NbWS2Se2, sheet, +1% uniaxial strain along a shortest lattice vector
functional: GFN1-xTB (tight binding)
density of states within about 0.2 eV of the Fermi level: 0.760 states/eV per atom
energy relative to the unstrained cell: 0.764 meV/atom
uniaxial stress, positive in tension: 0.686 N/m

VNbO4 in I-4m2
functional: DFT-PBEsol
density of states within about 0.2 eV of the Fermi level: 0.579 states/eV per atom
spin polarisation near the Fermi level: 89.84 %
largest spin moment on one atom: 1.650 μB

KCuVN2 in P-4m2, (001)-plane biaxial strain: -0.5%
functional: DFT-PBEsol
density of states within about 0.2 eV of the Fermi level: 0.426 states/eV per atom
energy relative to the unstrained cell: 0.580 meV/atom
mean in-plane stress, positive in tension: -1.080 GPa

Sc4Fe2InAl in Pmmm, +2.4% biaxial strain in the (010) plane
functional: revPBE
density of states within about 0.2 eV of the Fermi level: 0.394 states/eV per atom

GaCrP in P-62m
functional: DFT-PBE
density of states within about 0.2 eV of the Fermi level: 0.688 states/eV per atom
spin polarisation near the Fermi level: -1.24 %
largest spin moment on one atom: 0.977 μB

TiAl in P-6m2, P = 12 GPa
functional: DFT (r2SCAN)
density of states within about 0.2 eV of the Fermi level: 1.068 states/eV per atom
mean Fermi velocity: 3.306 10⁵ m/s

TaNbVN3 in P3m1, +2% [1-100] uniaxial strain
functional: DFT (LDA)
density of states within about 0.2 eV of the Fermi level: 0.134 states/eV per atom
energy relative to the unstrained cell: 6.557 meV/atom
uniaxial stress, positive in tension: 10.85 GPa

cubic LaFeO3
functional: RPBE
density of states within about 0.2 eV of the Fermi level: 0.473 states/eV per atom
spin polarisation near the Fermi level: -53.94 %
largest spin moment on one atom: 2.809 μB
measured: LaFeO3 (Pnma): ordered moment 4.6 μB (for Fe)

W2IrAg in Pmm2
functional: DFT-PBEsol
density of states within about 0.2 eV of the Fermi level: 0.676 states/eV per atom
mean Fermi velocity: 3.829 10⁵ m/s

Sr2RuNbO6 in C2/m, +1% uniaxial strain along [010]
functional: DFT-PBEsol
density of states within about 0.2 eV of the Fermi level: 0.332 states/eV per atom
spin polarisation near the Fermi level: -71.40 %
largest spin moment on one atom: 0.751 μB
energy relative to the unstrained cell: 0.665 meV/atom
uniaxial stress, positive in tension: 1.906 GPa

Co6Zn2CSe in P4/mmm
functional: DFT-PBEsol
density of states within about 0.2 eV of the Fermi level: 1.129 states/eV per atom
spin polarisation near the Fermi level: -41.22 %
largest spin moment on one atom: 1.094 μB

Ru2NiAl3 in Cmmm, (001)-plane biaxial strain: -0.75%
functional: DFT (LDA)
remark: doubtful: the average over energy may be far from the value at the Fermi level itself, and can even change the other way
density of states within about 0.2 eV of the Fermi level: 0.245 states/eV per atom

TaWMo2P4 in Pmm2, (001)-plane biaxial strain: +1.6%
functional: revPBE
density of states within about 0.2 eV of the Fermi level: 0.388 states/eV per atom

ZrRuSi in P-62m, at 6 GPa
functional: DFT (r2SCAN)
remark: doubtful
density of states within about 0.2 eV of the Fermi level: 0.398 states/eV per atom

GeSe2 in P-3m1
functional: PBE+D3(BJ)
density of states within about 0.2 eV of the Fermi level: 0.283 states/eV per atom
mean Fermi velocity: 3.292 10⁵ m/s

Pt5InP in P4/mmm
functional: DFT-PBEsol
density of states within about 0.2 eV of the Fermi level: 0.183 states/eV per atom

AuC6 in P6/mmm, P = 6 GPa
functional: GFN1-xTB (tight binding)
remark: doubtful: it relaxed to a cell whose proportions differ from the given one's by over 8%
density of states within about 0.2 eV of the Fermi level: 0.287 states/eV per atom

WNbS3Se in P3m1, with the lattice vectors of WVS3Se
functional: PBE+D3(BJ)
density of states within about 0.2 eV of the Fermi level: 0.483 states/eV per atom

ZrGe2 in Cmcm
functional: rSCAN
density of states within about 0.2 eV of the Fermi level: 0.234 states/eV per atom

WMoN2 in Pmm2, +2% biaxial strain in the (001) plane
functional: DFT (r2SCAN)
density of states within about 0.2 eV of the Fermi level: 0.531 states/eV per atom
mean Fermi velocity: 5.350 10⁵ m/s

MgAl in R-3m
functional: DFT (r2SCAN)
density of states within about 0.2 eV of the Fermi level: 0.397 states/eV per atom
mean Fermi velocity: 12.10 10⁵ m/s

fluorite-type CoSi2 in Fm-3m, +1% uniaxial strain along [111]
functional: DFT-PBE
density of states within about 0.2 eV of the Fermi level: 0.354 states/eV per atom
mean Fermi velocity: 7.248 10⁵ m/s
energy relative to the unstrained cell: 0.734 meV/atom
uniaxial stress, positive in tension: 2.014 GPa

Mo3CrN4 in P-3m1, -1.6% [1-100] uniaxial strain
functional: DFT (r2SCAN)
density of states within about 0.2 eV of the Fermi level: 0.565 states/eV per atom
energy relative to the unstrained cell: 3.901 meV/atom
uniaxial stress, positive in tension: -8.365 GPa

Pt2GeSi in Pmc2_1
functional: PW91
density of states within about 0.2 eV of the Fermi level: 0.240 states/eV per atom

ZnRuP2 in R3m
functional: DFT-PBEsol
density of states within about 0.2 eV of the Fermi level: 0.702 states/eV per atom
mean Fermi velocity: 3.868 10⁵ m/s

CoNiGe in P3m1, with the lattice vectors of PdNiGe
functional: BLYP
density of states within about 0.2 eV of the Fermi level: 0.962 states/eV per atom
spin polarisation near the Fermi level: -39.57 %
largest spin moment on one atom: 1.250 μB

GaB3N2As2 in R3m
functional: DFT-PBE
density of states within about 0.2 eV of the Fermi level: 0.040 states/eV per atom

MgBi2 in Cmcm
functional: DFT-PBEsol
density of states within about 0.2 eV of the Fermi level: 0.529 states/eV per atom

Mo2RuCu in P4mm
functional: LAK
density of states within about 0.2 eV of the Fermi level: 0.861 states/eV per atom
mean Fermi velocity: 2.869 10⁵ m/s

CoAgSi2 in Pmn2_1, with the lattice vectors of CoAgGe2
functional: DFT-PBEsol
density of states within about 0.2 eV of the Fermi level: 0.406 states/eV per atom

MoZrTaSe6, sheet
functional: DFT-PBE
density of states within about 0.2 eV of the Fermi level: 0.513 states/eV per atom
largest spin moment on one atom: 0.767 μB

In5N2As3 in R3m, +1.6% axial strain along [0001] at fixed cross-section
functional: DFT (r2SCAN)
density of states within about 0.2 eV of the Fermi level: 0.132 states/eV per atom